Task: estimate the r2SCAN shifted to the HSE06 gap result for Ca2AcBiO6 (R3).
Answer: refractive index at 589 nm (across c) 2.07 and refractive index at 589 nm (along c) 2.03

Task: estimate the r2SCAN shifted to the HSE06 gap result for CuV2O6 (C2/c).
Answer: refractive index at 589 nm (nearly perpendicular to the ab plane) 2.04, refractive index at 589 nm (along b) 2.22 and refractive index at 589 nm (at 5° from a) 2.24